Calculations on the recoil ejection of C from the surface of diamond(111), with one H on each top C atom (outward kick perpendicular to the surface on the C atom (4 C-C surface bonds, 1.59 Å below the top atom), 0.88 nm² supercell at 0 K, one trajectory after 25.55 eV recoil) with r2SCAN molecular dynamics yield a local magnetic moment in the atomic spheres of the C at 39.54 fs of 1.12 μ_B, a local magnetic moment in the atomic spheres of the C at 51.78 fs of 1.10 μ_B and a local magnetic moment in the atomic spheres of the C at 63.2 fs of 1.10 μ_B.